First-principles data

p(2×2)-reconstructed Ge(100) slab (initially adsorbate-free, tilted dimers) with HF added at an areal density of 3.1 nm⁻², recoil ejection of GeF from the surface, 1.28 nm² cell, 0 K, initial velocity along the outward normal given to the whole GeF unit, which is anchored by 3 Ge-Ge bonds and whose Ge sits 1.66 Å below the top atom; HSE06 on r2SCAN geometries (remark: the same calculation in r2SCAN missed its lab check on differences between elements' cohesive energies); frozen-atom removal energy (to take neutral GeF far away with every atom frozen) 5.12 eV
β-phase Ga2O3(010), clean and reconstructed, recoil ejection of O from the surface, 25° off-normal (outward) kick at a random open azimuth on the outermost O atom, 2-fold O-Ga bonded to the surface, 1.37 nm² surface cell at 0 K; r2SCAN+rVV10 on r2SCAN geometries (remark: not checked against measurements); frozen-atom removal energy (to take neutral O far away with every atom frozen) 6.38 eV
reconstructed clean monoclinic HfO2(001) after O → 2 Cl replacement at a density of 2.8 per nm², recoil ejection of Cl from the surface, PKA: Cl with 3 Cl–Hf bonds to the surface, depth from topmost atom: 2.26 Å, direction: outward normal, cell: 1.06 nm², temperature: 0 K; r2SCAN+rVV10 on r2SCAN geometries (remark: not checked against measurements); frozen-atom removal energy (to take neutral Cl far away with every atom frozen) 5.94 eV
initially bare cubic TaN(100), then modified (N replaced by 3 F: 5.2 per nm²), recoil ejection of F from the surface, kick along the outward normal to the F atom, which has 2 F-Ta bonds to the surface and is outermost, 0.77 nm² cell at 0 K; r²SCAN (remark: not checked against measurements); frozen-atom removal energy (to take neutral F far away with every atom frozen) 6.06 eV
initially clean Cu(111) with 6.1 I atoms added per nm², recoil ejection of I from the surface, primary knock-on atom I in the topmost position, 3 I–Cu bonds to the slab, directed along the normal toward vacuum, 0.66 nm² cell, 0 K; RPBE on r2SCAN geometries (remark: the same calculation in r2SCAN missed its lab check on differences between elements' cohesive energies); frozen-atom removal energy (to take neutral I far away with every atom frozen) 2.09 eV
adsorbate-free Pd(111), recoil ejection of Pd from the surface, surface-normal outward recoil of the topmost Pd (9 Pd-Pd bonds to the surface), lateral cell 0.79 nm², 0 K; RPBE on r2SCAN geometries (remark: the same calculation in r2SCAN missed its lab check on differences between elements' cohesive energies); frozen-atom removal energy (to take neutral Pd far away with every atom frozen) 3.88 eV
clean TiN(100) after replacing N with 3 F at 5.6 nm⁻², recoil ejection of F from the surface, PKA: F with 3 F–Ti bonds to the surface, depth from topmost atom: 2.81 Å, direction: outward normal, cell: 0.71 nm², temperature: 0 K; RPBE on r2SCAN geometries (remark: not checked against measurements); frozen-atom removal energy (to take neutral F far away with every atom frozen) 6.05 eV
α-quartz SiO2(10-10) with 7.6 vicinal silanols per nm², recoil ejection of O from the surface, PKA: O with 2 O–Si bonds to the surface, depth from topmost atom: 1.12 Å, direction: outward normal, cell: 1.31 nm², temperature: 0 K; r2SCAN+rVV10 on r2SCAN geometries (remark: not checked against measurements); frozen-atom removal energy (to take neutral O far away with every atom frozen) 9.56 eV
initially clean Mo(110) with 28.6 H atoms added per nm², recoil ejection of MoH2 from the surface, Mo at z_top − 1.59 Å (z_top = highest atom), MoH2 kicked as one unit along the outward normal, bonded to the surface via 6 Mo-Mo and 5 Mo-H, A = 0.84 nm², T = 0 K; r2SCAN+rVV10 on r2SCAN geometries (remark: the same calculation in r2SCAN missed its lab check on differences between elements' cohesive energies); frozen-atom removal energy (to take neutral MoH2 far away with every atom frozen) 7.58 eV
β-Si3N4(10-10) surface, modified from bare by replacing 2 N with 3 O (3.0 nm⁻²), recoil ejection of Si from the surface, kick along the outward normal to Si, 2 Si-N and 2 Si-O bonds to the surface, 0.88 Å below the highest atom, 1.32 nm² cell at 0 K; r²SCAN (remark: not checked against measurements); frozen-atom removal energy (to take neutral Si far away with every atom frozen) 17.02 eV
rearranged form of amorphous InGaZnO4 with OH, then modified (OH replaced by F: 3.4 per nm²), recoil ejection of InF from the surface, kick along the outward normal to the group InF as a whole, which has 4 In-O and 1 In-F bonds to the surface and whose In lies 1.99 Å below the highest atom, 1.16 nm² cell at 0 K; RPBE on r2SCAN geometries (remark: not checked against measurements; a learned potential made the glass); frozen-atom removal energy (to take neutral InF far away with every atom frozen) 6.03 eV
fluorinated wurtzite ZnO(0001), with 5.6 bridging F per nm², recoil ejection of Zn from the surface, kick along the outward normal to Zn, 3 Zn-O and 2 Zn-F bonds to the surface, 1.10 Å below the highest atom, 1.08 nm² cell at 0 K; HSE06 on r2SCAN geometries (remark: not checked against measurements); frozen-atom removal energy (to take neutral Zn far away with every atom frozen) 8.63 eV
Si(111):H (one H per top Si atom) plus 5.2 nm⁻² of extra H, recoil ejection of H from the surface, H knocked outward at 0° to the surface normal, no atom higher, 1 H-Si bond to the substrate, 1.15 nm² supercell at 0 K; r²SCAN (remark: this method missed its lab check on differences between elements' cohesive energies); frozen-atom removal energy (to take neutral H far away with every atom frozen) 3.82 eV
clean InP(110) surface, recoil ejection of In from the surface, In bound to the surface by 3 In-P bonds and 0.64 Å lower than the top atom of the slab, kicked 25° off the outward normal along a random unobstructed azimuth, 1.47 nm² lateral cell, 0 K; r2SCAN+rVV10 on r2SCAN geometries (remark: not checked against measurements); frozen-atom removal energy (to take neutral In far away with every atom frozen) 6.17 eV
fluorinated monoclinic-ZrO2(001) slab with 7.5 bridging F atoms/nm², recoil ejection of ZrF2 from the surface, outward kick normal to the surface on all of ZrF2 including shared ligands, 4 Zr-O and 2 F-Zr bonds to the surface, Zr 1.14 Å below the highest atom, A = 1.07 nm², T = 0 K; r2SCAN+rVV10 on r2SCAN geometries (remark: not checked against measurements); frozen-atom removal energy (to take neutral ZrF2 far away with every atom frozen) 17.35 eV
bare 4H-SiC(11-20), recoil ejection of C from the surface, PKA: C with 4 C–Si bonds to the surface, depth from topmost atom: 1.56 Å, direction: outward normal, cell: 1.07 nm², temperature: 0 K; r²SCAN (remark: not checked against measurements); frozen-atom removal energy (to take neutral C far away with every atom frozen) 11.81 eV
initially clean Al(100) with 9.4 F atoms added per nm², recoil ejection of F from the surface, F knocked outward at 0° to the surface normal, no atom higher, 1 F-Al bond to the substrate, 1.27 nm² supercell at 0 K; r²SCAN (remark: this method missed its lab check on differences between elements' cohesive energies); frozen-atom removal energy (to take neutral F far away with every atom frozen) 7.16 eV
Ru(0001), with a full layer of H in fcc hollows, recoil ejection of Ru from the surface, Ru launched straight out along the surface normal, 9×Ru-Ru + 3×Ru-H bonds, 1.04 Å under the highest atom, A = 1.01 nm², T = 0 K; r2SCAN+rVV10 on r2SCAN geometries (remark: the same calculation in r2SCAN missed its lab check on differences between elements' cohesive energies); frozen-atom removal energy (to take neutral Ru far away with every atom frozen) 8.65 eV
initially clean W(110) with 7.1 H atoms added per nm², recoil ejection of W from the surface, W launched straight out along the surface normal, 10×W-W + 3×W-H bonds, 1.07 Å under the highest atom, A = 0.85 nm², T = 0 K; PBEsol on r2SCAN geometries (remark: the same calculation in r2SCAN missed its lab check on differences between elements' cohesive energies; the free atom's calculated spin isn't the real one's); frozen-atom removal energy (to take neutral W far away with every atom frozen) 11.55 eV
Si0.5Ge0.5(100):OH,H with OH at the Si and H at the Ge of each dimer, alternating sides of the row, recoil ejection of H from the surface, H coordinated to 1 Ge of the surface, topmost atom 0.64 Å higher, H kicked straight out along the normal, lateral cell area 1.22 nm², 0 K; HSE06 on r2SCAN geometries (remark: not checked against measurements); frozen-atom removal energy (to take neutral H far away with every atom frozen) 3.14 eV
monolayer of MoS2, with one top S in 16 missing, recoil ejection of Mo from the surface, kick along the outward normal to the Mo atom, which has 6 Mo-S bonds to the surface and lies 1.55 Å below the highest atom, 1.40 nm² cell at 0 K; r²SCAN (remark: not checked against measurements); frozen-atom removal energy (to take neutral Mo far away with every atom frozen) 13.61 eV
initially bare diamond(100), with symmetric dimers (2×1), then modified (added F: 2.0 per nm²), recoil ejection of F from the surface, kick along the outward normal to the F atom, which has 1 F-C bond to the surface and is outermost, 1.01 nm² cell at 0 K; r²SCAN (remark: this method missed its lab check on differences between elements' cohesive energies); frozen-atom removal energy (to take neutral F far away with every atom frozen) 5.04 eV
adsorbate-free Ta(100), recoil ejection of Ta from the surface, surface-normal outward recoil of the topmost Ta (9 Ta-Ta bonds to the surface), lateral cell 0.87 nm², 0 K; r²SCAN (remark: this method missed its lab check on differences between elements' cohesive energies); frozen-atom removal energy (to take neutral Ta far away with every atom frozen) 8.95 eV
F/H-terminated AlN(10-10) surface, with one F atop every topmost Al and one H atop every topmost N, recoil ejection of H from the surface, H coordinated to 1 N of the surface, topmost atom 0.64 Å higher, H kicked straight out along the normal, lateral cell area 0.93 nm², 0 K; PBEsol on r2SCAN geometries (remark: not checked against measurements); frozen-atom removal energy (to take neutral H far away with every atom frozen) 5.41 eV